## cubic perovskite cesium manganese chloride, neutral Mn vacancy defect (VMn), calculated in a cell of 40 atoms
PBEsol+DMFT results
max. long-lived d moment (PM state): 4.841 Bohr magnetons
maximum equal-time d-shell moment: 4.856 Bohr magnetons

## CaAgGe2 (P21/m), (010) surface, 4.2 Å film
DFT (PBEsol) results
surface energy σ: 0.90 J/m²